DFT results

Compound & Space group & Case & experiment & Theory & Result \\
\hline
monoclinic zinc disulfate & P2$_1$/c & non-spin-polarized & - & DFT (r2SCAN) & density 2.76 g/cm³; cohesive energy 4.15 eV/atom \\
tetragonal Cr$_2$GaK$_4$F$_{12}$ & I4$_1$md & - & - & DFT (r2SCAN) & density 3.40 g/cm³; energy above competing phases 36 meV/atom; cohesive energy 4.29 eV/atom \\
cubic InPd$_6$Sm & Fm-3m & - & - & DFT (r2SCAN) & density 11.17 g/cm³; energy above competing phases 21 meV/atom; states at Fermi level 0.40 per eV per atom \\
α-CrF4 & P42/mnm & - & CrF4 (amorphous): density = 2.89 g/cm³ & r2SCAN+rVV10 & density 3.57 g/cm³; energy above competing phases 9 meV/atom; cohesive energy 4.18 eV/atom \\
CaFeB & P4/nmm & - & - & r2SCAN+rVV10 & density 3.36 g/cm³; energy above competing phases 90 meV/atom; cohesive energy 4.62 eV/atom; states at Fermi level 0.56 per eV per atom \\
tetragonal PbLi$_2$Br$_4$ & P4/mmm & - & - & r2SCAN+rVV10 & density 4.52 g/cm³; energy above competing phases 139 meV/atom; cohesive energy 3.06 eV/atom \\
orthorhombic CuPbO$_2$ & Imma & - & - & DFT (r2SCAN) & density 8.87 g/cm³; energy above competing phases 32 meV/atom; cohesive energy 4.07 eV/atom \\
rhombohedral sodium manganese trifluoride & R3 & - & NaMnF3 (Pnma): density = 3.492 g/cm³ (X-ray density) & DFT (r2SCAN) & density 3.41 g/cm³; energy above competing phases 29 meV/atom; cohesive energy 4.29 eV/atom \\
rhombohedral CoZnSi$_2$O$_6$ & R3 & - & - & r2SCAN+U & density 2.90 g/cm³; energy above competing phases 106 meV/atom \\
rhombohedral Cr$_3$FeCu$_4$O$_8$ & R-3m & - & - & r2SCAN+U & density 5.56 g/cm³; energy above competing phases 3 meV/atom \\
tetragonal rubidium tetrachloromanganate(II) & I4/mmm & - & density = 2.96 g/cm³ (K2NiF4 type, pycnometry) & DFT (r2SCAN) & density 2.96 g/cm³; energy above competing phases -5 meV/atom; cohesive energy 3.44 eV/atom \\
tetragonal Cu$_4$KBr$_5$ & I-4 & - & - & r2SCAN+rVV10 & density 4.54 g/cm³; energy above competing phases 90 meV/atom; cohesive energy 3.08 eV/atom \\
monoclinic Ga$_6$Fe$_6$Ti & C2/m & - & - & DFT (r2SCAN) & density 7.49 g/cm³; energy above competing phases 21 meV/atom; cohesive energy 4.02 eV/atom; states at Fermi level 0.46 per eV per atom \\
CsAgO2 & Cmcm & - & - & DFT (r2SCAN) & density 4.68 g/cm³; energy above competing phases -39 meV/atom; cohesive energy 3.07 eV/atom \\
rhombohedral lithium orthotellurate & R-3 & - & - & DFT (r2SCAN) & density 3.52 g/cm³; energy above competing phases -37 meV/atom; cohesive energy 4.17 eV/atom \\
orthorhombic Al$_4$Ni$_2$MgSc & Amm2 & - & - & DFT (r2SCAN) & density 3.91 g/cm³; energy above competing phases 29 meV/atom; cohesive energy 4.21 eV/atom; states at Fermi level 0.37 per eV per atom \\
tetragonal Ta$_3$Cr$_2$AlO$_{12}$ & I4$_1$md & - & - & r2SCAN+U & density 7.49 g/cm³; energy above competing phases 14 meV/atom \\
hexagonal Ni$_3$Zr$_2$Si & P6$_3$/mmc & - & - & r2SCAN+rVV10 & density 7.72 g/cm³; energy above competing phases 48 meV/atom; cohesive energy 5.90 eV/atom; states at Fermi level 0.77 per eV per atom \\
Na2CdSnSe4 & Pc & - & - & r2SCAN+rVV10 & density 4.06 g/cm³; cohesive energy 3.09 eV/atom \\
monoclinic GaNi$_5$Co & Cm & - & - & DFT (r2SCAN) & density 9.19 g/cm³; energy above competing phases 52 meV/atom; cohesive energy 4.52 eV/atom; states at Fermi level 1.10 per eV per atom \\
SrZrAs2 & R-3m & - & - & hybrid DFT (HSE06) & density 5.50 g/cm³; energy above competing phases -45 meV/atom \\
tetragonal WCaSr$_2$O$_6$ & - & - & - & r2SCAN+rVV10 & density 6.01 g/cm³; energy above competing phases 16 meV/atom; cohesive energy 6.26 eV/atom \\
monoclinic RhAgP$_2$Se$_6$ & C2/c & - & - & r2SCAN+rVV10 & density 5.23 g/cm³; energy above competing phases 14 meV/atom; cohesive energy 3.51 eV/atom \\
cubic TiPaBa$_2$O$_6$ & Fm-3m & - & - & DFT (r2SCAN) & density 7.14 g/cm³; energy above competing phases 5 meV/atom; cohesive energy 6.68 eV/atom \\